According to r2SCAN, VCr2B6 (P6/mmm) has a logarithmic volume derivative of the magnetic moment of 1.90 and an inverse volume compressibility of 244 GPa. At the r2SCAN level, tetragonal ordered CoGa0.8Al0.2 (No. 123) shows a logarithmic volume derivative of the magnetic moment of 2.89 and an inverse volume compressibility of 183 GPa. According to r²SCAN+U, cubic MnO6ScSr2 (No. 225) has a logarithmic volume derivative of the magnetic moment of 0.18 and an inverse volume compressibility of 162 GPa. At the r2SCAN level, monoclinic Ba8In2Zn (No. 12) shows a logarithmic volume derivative of the magnetic moment of 2.31 and an inverse volume compressibility of 13.2 GPa. At the r2SCAN level, triclinic KO14P4Ru2 (No. 2) shows a logarithmic volume derivative of the magnetic moment of 0.06 and an inverse volume compressibility of 69.9 GPa. According to r2SCAN, hexagonal B3Fe7 (No. 186) has a logarithmic volume derivative of the magnetic moment of 0.74 and an inverse volume compressibility of 215 GPa. According to r2SCAN, orthorhombic S2Sc5Si2 (No. 64) has a logarithmic volume derivative of the magnetic moment of 4.59 and an inverse volume compressibility of 92.6 GPa. According to r2SCAN, Hf2MnCoIr2Al2 (P-4m2) has a logarithmic volume derivative of the magnetic moment of 0.88 and an inverse volume compressibility of 175 GPa. At the r2SCAN level, hexagonal PdSb2Sc6 (No. 189) shows a logarithmic volume derivative of the magnetic moment of 0.69 and an inverse volume compressibility of 78.4 GPa. At the r2SCAN level, VMn2Fe (F-43m) shows a logarithmic volume derivative of the magnetic moment of 0.97 and an inverse volume compressibility of 79.6 GPa. According to r2SCAN, Sc4MgHf (P4/mmm) has a logarithmic volume derivative of the magnetic moment of 0.91 and an inverse volume compressibility of 59.5 GPa. According to r2SCAN, orthorhombic Co4Ir3 (No. 71) has a logarithmic volume derivative of the magnetic moment of 1.45 and an inverse volume compressibility of 213 GPa.